scalar-relativistic PBE0 run on isolated neutral Ga–Pt atom pair, lowest electronic state found, relative to the separate atoms (remark: not checked against measurements; lacks spin-orbit coupling, which matters here) finished: interaction energy (1 Å apart) = 185.0 eV, interaction energy (1.1 Å apart) = 116.4 eV, interaction energy (1.2 Å apart) = 72.15 eV, interaction energy (1.3 Å apart) = 44.09 eV, interaction energy (1.4 Å apart) = 26.17 eV, interaction energy (1.5 Å apart) = 14.71 eV
scalar-relativistic CCSD(T) run on isolated neutral Co–Nb atom pair, lowest electronic state found, relative to the separate atoms (remark: not checked against measurements) finished: interaction energy (0.3 Å apart) = 7269.3 eV, interaction energy (0.35 Å apart) = 4849.3 eV, interaction energy (0.4 Å apart) = 3380.6 eV, interaction energy (0.45 Å apart) = 2413.7 eV, interaction energy (0.5 Å apart) = 1760.8 eV, interaction energy (0.6 Å apart) = 987.0 eV